Simulation summary

1. Cu2InGaO4 in P-3m1, substitutional mercury on the gallium site (Hg_Ga), 1/4 substitution: RPBE (remark: doubtful: it includes the strain energy of another functional's geometry) substitution energy E_sub 3.37 eV
2. In2SbAs in P-4m2, Al substituting for In, 1 in 16: DFT-PBEsol substitution energy E_sub -0.21 eV
3. HfZrS4 in P21/m, Sb substituting for Zr, 1 in 4: DFT-PBE (remark: doubtful: it includes the strain energy of another functional's geometry) substitution energy E_sub 4.89 eV
4. TaAl3 in Pm-3m, Au substituting for Al, 1 in 24: MACE-MPA-0 (machine-learned potential) substitution energy E_sub -1.19 eV